Simulation summary

When the point defect Cu_Zn in rhombohedral Cd4ZnTe5 in R3m, #160 is calculated with r2SCAN+rVV10, against HSE06's band edges, the defect's acceptor level, above the valence-band top is 0.48 eV and the defect's deepest level, from the nearer band edge is 0.48 eV.
We ran RPBE on the trigonal CoAuSn2(10-10) surface in P-3m1, #164 and found that its adsorption energy of CO by RPBE is -1.15 eV, its adsorption energy of COOH by RPBE is -0.14 eV and its adsorption energy of CO less that of COOH by RPBE is -1.00 eV.
We ran r²SCAN on Mo2Si in I4/mcm and found that its adsorption energy of H by r2SCAN is -0.68 eV, its adsorption energy of OH by r2SCAN is -1.163 eV and its adsorption energy of H less that of OH by r2SCAN is 0.48 eV.
We ran r²SCAN on X2-Sc2SiO5 in C2/c and found that its net magnetic moment is 0.00 μB/atom.